Within r2SCAN+D3(BJ)-ATM+SOC, AgGe₂As₃ in Cc, monoclinic (remark: doubtful: it includes the strain energy of another functional's geometry) is found to have an enthalpy of formation of 0.03 eV per atom.
Within DFT-LDA, MnMgSi(100) surface in P4/nmm, tetragonal (5.7 Å thick layer) is found to have an average DOS within approximately ±0.2 eV of the Fermi level of 0.631 states/eV per atom, a spin polarisation of the electronic states near the Fermi level of -21.56 % and a highest spin moment of any atom of 3.060 μ_B.
A B atom occupying a N lattice site in ZnTi₂N MAX phase (on 1 of 8 sublattice sites) was studied in SG4, where its average DOS within approximately ±0.4 eV of the Fermi level equals 0.591 states/eV per atom.
Within MACE-MPA-0 (machine-learned potential), neutral As on the In site (site 3 of 5) in AlIn₇As₈ in Pmm2, orthorhombic (vs. pure elements, 32 atoms/cell) is found to have a formation energy E_f of 1.43 eV.